First-principles data

Crystal & Space group & Case & Theory & Remark & Result \\
\hline
amorphous In-Zn-O with In:Zn = 1:2 & - & In atom (bonded to 4 O and 1 H; to 6 O without the defect; 1.77 Å from the defect) at an O vacancy holding one H (charge -1; as H on metal; the missing O was bonded to 3 In and 2 Zn; nearest metals In at 1.8 Å, Zn at 2.1 Å, In at 2.3 Å, In at 2.8 Å and Zn at 2.9 Å) & DFT-r2SCAN & not checked against measurements; a learned potential made the glass; it may ionize in a larger cell; metals trap two of the electrons, and in HSE06 such forms are almost never as stable as charge +1; without the cell's charged background, about 0.2 eV higher per unit of positive charge; with the core hole its sign may differ & initial-state In 1s binding energy relative to the average for indium in the defect-free film 0.89 eV; defect-induced initial-state shift in the In 1s binding energy of the same atom 0.99 eV \\
short-circuited Mo(110)/Hf$_{0.5}$Zr$_{0.5}$O$_2$(001)/Mo(110) capacitor with a polar Pca2_1 film & - & 8 cation planes thick, ordered alloy, bcc Mo strained to fit the film, abrupt single-domain model, polarization counted from cubic fluorite, with Zr in place of all the outermost cations at its top interface, polarized away from the top interface, at the interface that the polarization points toward & r2SCAN+rVV10 & not checked against measurements; the film reconstructed here & interfacial O–Mo contact density (O in the film, Mo in the electrode) 11.4 per nm²; smallest interatomic separation between film-side O and electrode-side Mo 2.10 Å; average O(film)–Mo(electrode) bond length 2.17 Å; interfacial Hf–Mo contact density (Hf in the film, Mo in the electrode) 13.9 per nm²; smallest interatomic separation between film-side Hf and electrode-side Mo 2.79 Å; average Hf(film)–Mo(electrode) bond length 3.28 Å \\
InAs (F-43m) with Ca on 6.25% of the In sites (1.1×10²¹ cm⁻³) & - & periodic array of neutral dopants, at the undoped r2SCAN+rVV10 lattice, no spin-orbit coupling & LAK on r2SCAN geometries & the same calculation in HSE06 missed its lab check & Burstein–Moss shift ΔE$_{BM}$ (undoped host, rigid bands, same hole concentration) 0.534 eV; conductivity effective mass of the undoped host with the same number of holes in the rigid-band model 0.516 m₀; bare plasma energy for the same number of holes in the rigid bands of the undoped host 1.72 eV \\
surface obtained by adding 1.5 Cl atoms per nm² to the bare (110) face of GaAs & - & recoil ejection of GaCl from the surface, individual trajectory after a 5.022 eV surface-normal kick toward the vacuum on GaCl as a whole, linked to the slab by 3 Ga–As bonds, its Ga located 1.79 Å below the uppermost atom, 1.35 nm² cell at 0 K & r2SCAN molecular dynamics & - & largest displacement of any substrate atom when the GaCl fragment breaks free of the surface 0.65 Å \\
P on Ge's site with added H near the interface of pseudomorphic Si0.5Ge0.5 on Si(001) & - & 3.5 Å into the Si0.5Ge0.5 from interface 1 & DFT-HSE06 & one site in one model; the passivant doesn't stay bonded at the defect; not checked against measurements & E$_{bind}$(H) referenced to H interstitial 8.1 Å deep in Si$_{0.5}$Ge$_{0.5}$, E$_F$ at valence-band maximum of Si$_{0.5}$Ge$_{0.5}$, positive for binding -0.01 eV; binding energy of H (positive for bound) referenced to the H interstitial 8.1 Å deep in Si$_{0.5}$Ge$_{0.5}$, E$_F$ at midgap of Si$_{0.5}$Ge$_{0.5}$ 0.50 eV; energy gained by moving H from an interstitial site 8.1 Å into Si$_{0.5}$Ge$_{0.5}$ to the bound site, E$_F$ at the conduction-band edge of Si$_{0.5}$Ge$_{0.5}$ 0.50 eV \\
formation of IrH(CH$_2$CHCH$_2$)I(CO)$_3$ from Ir(CH$_2$CHCH$_2$)(CO)$_3$ and HI by gas-phase oxidative addition & - & - & ωB97X-D3(BJ) & the path may end in a higher isomer of the product & Hirshfeld atomic charge q(Ir) in the product 0.09 e \\
amorphous Ga-Zn-O with Ga:Zn = 5:1 & - & H atom (neighbours Ga at 1.63 Å (which has 2 O), Zn at 2.20 Å (4 O); nearest O at 2.55 and 2.65 Å) at an O vacancy with one H 2.9 Å away (charge -1; as H on metal; the missing O was bonded to 3 Ga; the metals nearest to the vacant site are Ga at 1.5 Å, Ga at 1.6 Å, Ga at 2.1 Å, Ga at 3.1 Å and Ga at 3.5 Å) & DFT-r2SCAN & such values missed their lab check, which had only other elements; a learned potential made the glass; metals trap two of the electrons & electric quadrupole coupling constant C_Q of the ²H nucleus 0.060 MHz; η$_Q$ 0.06 \\
chlorinated rutile TiO2(110), with 2.6 terminal Cl and 2.6 bridging Cl per nm² & - & C atom (bonded to 2 H, O and C) of intact adsorbed EtOH, surface coverage 0.87 nm⁻² & HSE06 ΔSCF on r2SCAN+rVV10 geometries & not checked against measurements & shift in C 1s binding energy relative to C bonded to 2 H, O and C in gas-phase ethanol 0.29 eV \\
W$_2$N & I4$_1$/amd & substitutional lanthanum on the tungsten site & RPBE on r2SCAN geometries & not checked against measurements; the host's order may not be its lowest & heat of solution of lanthanum (references: bulk La and bulk W) 0.74 eV \\
initially bare Au(100), after adsorbing 3.0 I per nm² & - & reaction 1/2 I2(g) → I(surface), 1.34 nm² cell & r2SCAN+rVV10 & this method missed its lab check & average reaction energy from zero to this coverage -1.55 eV; mean energy change of the reaction on going from 0.7 nm⁻² to this coverage -1.56 eV \\
gaseous Rh(acac)2 & - & name: bis(acetylacetonato)rhodium & binary-encounter-Bethe (BEB) theory on G0W0 levels//ωB97X-D3(BJ) & not checked against measurements & σ$_{max}$ (total electron-impact ionization) 39.3 Å²; E(σ$_{max}$) for electron-impact ionization 78 eV \\
aqueous cleavage of the Si-O bond of SiF-O at a corner of the cube Si8O12, whose other corners bear H (a cluster model of SiO2) by HF & - & 3 extra explicit H2O, [etchant] = 1 M, associative pathway & ωB97M-V/C-PCM//B3LYP-D4 & this method missed its lab check & Gibbs free energy change from the separated reactants to the product complex at 25 °C 28.3 kJ mol⁻¹ \\
α-cristobalite SiO$_2$ cut along the (101) plane and hydroxylated to 4.9 Q³ Si–OH groups per nm² & - & etch step (*O)3SiBr + HF(g) + H2O(g) → (*O)3SiF + HBr(g) + H2O(g) (HF replacing Br, with H2O as the proton's relay), periodic slab with a lateral area of 1.63 nm² & RPBE//r2SCAN+rVV10 & r2SCAN+rVV10 missed its lab check on barriers; a higher saddle may lie on the way; a lower path may exist; the saddle covers only part of the step & E(TS) − E(adsorbed products) 1.57 eV \\
amorphous indium gallium zinc oxide with an atomic ratio of In:Ga:Zn = 3:2:1 & - & O atom (bonded to 2 In and 2 Ga; 3.45 Å from the defect) at interstitial H (charge +1; as a hydroxyl; nearest metals In at 2.6 Å, In at 2.6 Å, Ga at 2.6 Å, Ga at 2.7 Å and In at 3.0 Å) & LAK on r2SCAN geometries & such values missed their lab check; a learned potential made the glass & ¹⁷O quadrupole coupling C_Q (eQV_zz/h) 1.34 MHz \\
protonolysis reaction RuOF4(g) + HBr(g) → RuOBrF3(g) + HF(g) & - & - & transition-state theory with Eckart tunneling on r2SCAN-D4//ωB97X-D3(BJ) & the same calculation in ωB97M-V missed its lab check on rates; part of the path wasn't followed, so the barrier may be higher & log₁₀ of the rate coefficient in cm³ molecule⁻¹ s⁻¹ at 100 °C in the high-pressure limit -16.6; log₁₀ of the rate coefficient in cm³ molecule⁻¹ s⁻¹ at 200 °C in the high-pressure limit -15.8; log₁₀ of the rate coefficient in cm³ molecule⁻¹ s⁻¹ at 300 °C in the high-pressure limit -15.3; log₁₀ of the rate coefficient in cm³ molecule⁻¹ s⁻¹ at 400 °C in the high-pressure limit -14.9 \\
amorphous indium gallium zinc oxide with an atomic ratio of In:Ga:Zn = 3:1:1 & - & Zn atom (bonded to 3 O; to 4 O without the defect; 3.63 Å from the defect) at interstitial H (charge -1; as a hydroxyl; nearest metals Ga at 2.6 Å, Ga at 2.7 Å, In at 2.7 Å, In at 2.8 Å and In at 3.2 Å) & DFT-r2SCAN & not checked against measurements; a learned potential made the glass; metals trap two of the electrons, and in HSE06 such forms are almost never as stable as charge +1; without the cell's charged background, about 0.2 eV higher per unit of positive charge; with the core hole its sign may differ & initial-state Zn 1s binding energy relative to the average for zinc in the defect-free film 0.43 eV; defect-induced initial-state shift in the Zn 1s binding energy of the same atom 0.92 eV \\
the reaction NiCl2(g) + HCOOH(g) → Ni(s) + CO2(g) + 2 HCl(g) & - & - & ωB97M(2) with measured sublimation enthalpies & the same calculation in ωB97M-V missed its lab check & ΔH$_{rxn}$(298 K) -1.19 eV \\
polar orthorhombic (Pca21) ZrO2 with La on 6.25% of the cation sites and W on 3.12% of the cation sites & - & stress-free, one quasi-random Zr29La2WO64 cell, uniform polarization reversal through the tetragonal structure & DFT-PBEsol & the same calculation in r2SCAN+rVV10 missed its lab check; real films switch at far lower fields & E$_c$,int from the path's maximum slope, forward direction 6.4 MV/cm; intrinsic switching field from the maximum slope of the energy path, backward 8.0 MV/cm \\
the aqueous equilibrium [Cr(C2H3N3)(H2O)5]³⁺ + C2H3N3 ⇌ [Cr(C2H3N3)2(H2O)4]³⁺ + H2O & - & ligand, in any protonation state: 1,2,4-triazole & r2SCAN-D4/SMD//B3LYP-D4 with 12 explicit outer waters & the same calculation in ωB97M-V/SMD missed its lab check; the method's mean absolute error on like measurements is 2.9 log units & log10 K$_{assoc}$ at T = 25 °C 1.5 \\
second transition state in the aqueous cleavage of the Si-Ge bond of Si(OH)2-Ge on an edge of a ten-atom cage cut from silicon and capped with H, as on a (100) face, with Si elsewhere (a cluster model of SiGe) by F⁻ & - & 3 further explicit waters, etchant at 1 mol/L, associative path; at this point: Si-Ge breaks & B3LYP-D4/C-PCM & - & interatomic distance r(Si-Ge) for the bond to the departing group 3.031 Å; modulus of the imaginary frequency ω$_i$ 54 cm⁻¹ \\
gaseous SiF2BrI & - & name: bromodifluoroiodosilane & binary-encounter-Bethe (BEB) theory on G0W0 levels//ωB97X-D3(BJ) & not checked against measurements & E(σ$_{max}$) for electron-impact ionization 72 eV \\
NiSi$_2$ & Fm$\bar{3}$m & vacancy-assisted copper migration, substituting for Ni, as a complex with a vacant Ni site & RPBE on r2SCAN geometries & not checked against measurements; an upper bound; activation energies built on it missed their lab check & 3D migration barrier 2.91 eV; highest saddle-point energy for solute jumps, relative to the most stable solute–vacancy pair 2.28 eV \\
DEA fragmentation e⁻ + Ti(allyl)Cl$_3$ → TiCl$_3$⁻ + allyl in the gas phase & - & - & CCSD(T)//ωB97X-D3(BJ) & not checked against measurements; a large triples correction & thermochemical threshold at 0 K 0.07 eV \\
clean Ir(100) surface after uptake of 13.6 O atoms/nm² & - & removal of one surface atom as Ir(g), lateral cell area of 1.18 nm² & r2SCAN+rVV10 & not checked against measurements; an upper bound & removal energy at the easiest site found, with any ligands taken from the surface 9.78 eV \\
(001) face of germanium (2×1 structure, rest of the surface covered with H) & - & band of the rock of SiH3 bonded to Ge (4 modes per cell) at the reacting site after the step Si2H6(g) → SiH3* + SiH3* (at the two atoms of one dimer (bare Ge and bare Ge)), lateral cell size 2.6 nm² & DFT-PBEsol & not checked against measurements; the product may have lower forms & I$_{IR}$ per cell (E ⊥ surface) 0.4 km/mol \\
cuprite Cu$_2$O & - & chlorine-hydrogen pair (Cl$_\text{O}$–H$_\text{i}$), charge 0, atom: Cu with 1 O at 1.96 Å, 1 Cl at 2.19 Å and 2 Cu at 2.41 to 2.52 Å, part of the defect & r2SCAN ΔSCF & such values missed their lab check, which had only other elements & E$_B$(Cu 2p) − E$_B$(Cu 2p, perfect crystal) -0.14 eV; Cu 2p initial-state CLS vs. defect-free bulk -0.58 eV; final-state contribution to the Cu 2p core-level shift relative to the perfect crystal 0.44 eV \\
hydroxylated wurtzite ZnO(0001), with 5.6 bridging OH per nm² & - & surface Zn atom (bonded to H and 3 O; 1.4 Å below the adsorbate-free surface's top heavy atom) beside intact adsorbed trisilylamine, coverage 0.92 per nm² & r2SCAN ΔSCF on r2SCAN+rVV10 geometries & its lab check passed, but had no case like this; the slab has an unscreened polarization field; the slab's own field lowers the top's lines by roughly 0.2 eV against the substrate's; its calibration, in a metal, may not carry over; at best metastable, as a reacted form is lower; a bond of the surface opens & E$_B$(Zn 2p3/2) (adsorbate-free surface E$_{vac}$ = 0, calibrated to one experimental line) 1024.43 eV \\
monoclinic HfO$_2$ & - & calcium-titanium pair (Ca$_\text{Hf}$–Ti$_\text{Hf}$), charge -1, spin 1/2, about C1 symmetry, nucleus: Hf with 7 O at 2.02 to 2.28 Å, 2.15 Å from the atom with the most spin & PBEsol on HSE06 geometries & this charge is never the stable one; the isotropic part lacks core polarization & ¹⁷⁷Hf Fermi contact hyperfine interaction -9.61 MHz; axial part (A∥ − A$_{iso}$)/2 of the ¹⁷⁷Hf hyperfine tensor 1.00 MHz \\
F interstitial in amorphous Ga-Zn-O (Ga:Zn = 2:1) & - & - & DFT-r2SCAN & a learned potential made the glass; not checked against measurements; a lower hop is often missed; one hop doesn't show how mobile it is & standard deviation over sites of the lowest single-hop barrier for F migration, charge -1 0.32 eV \\
aqueous cleavage of the Si-O bond of Si-OH at a bridgehead of the cage Si(OSiH2O)3SiH (a cluster model of SiO2) by water & - & associative pathway in pure water, 3 extra explicit H2O & ωB97M-V/C-PCM//B3LYP-D4 & this method missed its lab check; in ωB97M-V/SMD it lies below a neighboring minimum, so is no barrier from that side & Gibbs free energy of the first transition state (Si-O bond formation) relative to the separated reactants at 25 °C 53.1 kJ mol⁻¹; free energy of the second transition state (2 hydrogen transfers) with respect to the isolated reactants at 25 °C 93.5 kJ mol⁻¹; ΔG‡ of TS3 (step with 2 H transfers) with respect to the separated reactants at 25 °C 93.4 kJ mol⁻¹ \\
cleavage of the Cr(CO)$_4$–PH$_3$ bond in gas-phase Cr(CO)$_4$(PH$_3$) & - & - & ωB97M-V//ωB97X-D3(BJ) & not checked against measurements & bond dissociation energy D_0 1.27 eV \\
a-InGaZnO$_4$ (6.9 OH/nm²) & - & C atom (in a molecule with no bond to the surface; bonded to H, 2 C and Ru; one of 10 alike) of intact adsorbed RuCp2, surface coverage 0.86 nm⁻² & r2SCAN on r2SCAN+rVV10 geometries & one small patch, and a learned potential made the glass; the surface is metastable, as it has a lower form & ground-state Bader charge of C -0.15 e; Bader charge of C with the core hole (hole charge included) -1.18 e; Bader electrons gained by the adsorbate upon core-hole creation (overestimates the charge transfer) 0.07; range of initial-state C 1s core-level shifts among like atoms (max − min) 0.35 eV \\